We ran PBE0-1/3 on monoclinic GaAlSSe<sub>2</sub> (Cc) and found that its calculated E<sub>gap</sub> is 4.57 eV. We ran DFT-r2SCAN on C11b Cr2Al (I4/mmm) (-1% uniaxial strain along [100]) and found that its average volume per atom is 12.3 Å^3/atom. When trigonal AgCuBr<sub>6</sub> (P312) is calculated with PBEsol+SOC, the N(E) within ~0.2 eV of E<sub>F</sub> is 1.297 states/eV per atom. We ran HISS on cubic tungsten triselenide (WSe<sub>3</sub>) (Im-3) (under biaxial strain of -1% in the (001) plane) and found that its elastic strain energy is -6.060 meV/atom and its mean biaxial stress (tension positive) is 0.291 GPa.